- triclinic Ca5(AsO4)3F apatite, conduction electrons: r²SCAN + spin-orbit coupling maximum PF/τ at room temperature 2.9 ×10¹⁰ W/(m K² s), maximum PF/τ at 600 K 7.9 ×10¹⁰ W/(m K² s), maximum PF/τ at 900 K 14 ×10¹⁰ W/(m K² s)
- melilite-type Sr2ZnGe2O7: r²SCAN maximum e33 over all directions 0.08 C/m2, maximum longitudinal piezoelectric strain coefficient 1.3 pC/N, maximum shear piezoelectric coefficient d 3.8 pC/N, magnitude of dh 0.0 pC/N, maximum g33 over all directions 16.1 mV m/N, maximum k_t² 0.1 %